Computed values

crystal, symmetry, theory, remark, formation energy referenced to the Cm phases of KAgZn3O4 and KAgZn3S4 [meV/atom]
KAgZn3S2O2, Cm, r2SCAN+rVV10, doubtful: the cell and its end members may not have kept one structure, 63.58